Computed values

| formula | symmetry | system | method | remark | result |
|---|---|---|---|---|---|
| gas-phase dissociation InMe2(dmp)⁺ → InMe(dmp) + CH3⁺ | - | dmp: 3-dimethylaminopropyl | ωB97M-V//ωB97X-D3(BJ) | not checked against measurements | dissociation energy at 0 K 5.55 eV |
| monoclinic hafnium oxide | P21/c, monoclinic | vacancy–zirconium defect pair (V_O–Zr_Hf), charge +2, on the O site with 3 Hf at 2.04 to 2.14 Å, atom: Zr with 6 O at 2.03 to 2.21 Å, part of the defect | r²SCAN ΔSCF | such values missed their lab check, which had only other elements | initial-state Zr 3d binding-energy shift with respect to the Zr_Hf defect with charge 0 0.60 eV |
| the gas-phase ligand exchange Ti(CH3)Cl3 + AlH3 → TiHCl3 + AlH2(CH3) | - | - | CCSD(T)//ωB97X-D3(BJ) | not checked against measurements; a lower saddle may exist; its basis overbinds saddles with such heavy atoms, so the barrier is probably too low | TS enthalpy at 298 K relative to separated reactants (singlet pathway, step 1 of 2) 0.5 kJ/mol |
| amorphous silicon nitride with excess silicon and 13 at.% incorporated H (SiN:H, simulated as Si52N56H16) | - | reaction Si-N + H2O → Si-OH + H-N of one molecule with one Si-N bond, at one 1.75 Å bond picked for a low transition state, with the attacked Si bonded to 3 N and 1 Si, and the leaving N to 1 H and 2 Si at angles of 109° and 123° to the bond | rev-vdW-DF2 on r²SCAN+rVV10 geometries | the same calculation in r2SCAN+rVV10 missed its lab check on reaction energies; the glass is a bond-switching model; the attacked bond doesn't fully break | ΔE_rxn (vs. free molecule + empty glass, negative = favourable) -0.99 eV |
| AlEt3 adsorbed on fluorinated monoclinic ZrO2(-111), with 18.0 F per nm² | - | molecular adsorption, coverage 0.75 nm⁻² | r²SCAN+rVV10 | partly dissociated, with a bond stretched by over 18%; the surface is metastable, as it has a lower form; a bond of the surface opens | shortest C_ads–Zr_surf bond distance 2.34 angstrom; shortest Al_ads–F_surf bond distance 1.82 angstrom; largest Δr(Al–C) upon adsorption 0.423 angstrom; largest change in C–C bond distance upon adsorption -0.013 angstrom |
| reaction AgCl(CO)(g) + e⁻ → Ag(CO)⁺(g) + Cl⁻(g) + e⁻ | - | - | PBE0-D3(BJ)//ωB97X-D3(BJ) | not checked against measurements | Eth (thermochemical, 0 K) 7.26 eV |
| Zn–Cs pair (neutral atoms, isolated) | - | lowest-energy state found, ratio of the interatomic potential to the unscreened nuclear repulsion | scalar-relativistic r²SCAN | not checked against measurements | screening function at an interatomic distance of 3.5 Å -2.66e-06; screening function at an interatomic distance of 3.75 Å -1.34e-05 |
| amorphous InGaZnO_x (In/Ga/Zn molar ratio 1/3/2) | - | Ga atom (bonded to 4 O; 3.51 Å from the defect) at an O vacancy holding two H (charge +2; as one H on metal and a hydroxyl; the missing O was bonded to 2 In and 1 Ga; nearest metals Ga at 1.9 Å, In at 2.1 Å, In at 2.2 Å, Ga at 3.2 Å and Ga at 3.2 Å) | LAK on r²SCAN geometries | such values missed their lab check; a learned potential made the glass | ⁷¹Ga NMR quadrupolar coupling parameter C_Q 14.9 MHz |
| InAs (F-43m) with Be on 6.25% of the In sites (1.1×10²¹ cm⁻³) | - | periodic array of neutral dopants, at the undoped r2SCAN+rVV10 lattice, no spin-orbit coupling | r²SCAN | the same calculation in HSE06 missed its lab check | calculated doping-induced change in the separation of the host-like conduction and valence band edges 0.072 eV |
| excess Li atom in non-crystalline MgSiO3 | - | charge +1 e, most stable site in each amorphous cell, cell-averaged | r²SCAN | this method missed its lab check; a learned potential made the glass | shortest Li–X distance (X = any atom) 1.88 angstrom |
| reaction Rh(CH2CHCH2)(CO)2* + H* → Rh(CO)2* + CH3CHCH2* on the Rh(211) surface | - | - | rev-vdW-DF2 | the saddle is only one stage's, and another may be higher; DFT didn't follow the whole path | r(Rh···C) of the scissile bond in the transition structure 2.13 angstrom; C–H distance in the transition state, forming bond 1.38 angstrom; absolute value of the transition-state imaginary frequency, frozen slab 506 1/cm; net Bader charge on the adsorbate in the activated complex -0.28 e; ZPE(TS) − ZPE(reactant state) 0.01 eV |
| bare (100) surface of TiN | - | ordered monolayer of the carboxylic acid C5H10O2 (R-COOH → RCOO* + ½ H2, R = butyl) | BEEF-vdW on rev-vdW-DF2 geometries | this kind of calculation missed its lab check | grafting density giving the lowest per-molecule energy (of 3.2, 3.74 and 4.48) 4.48 molecules/nm² |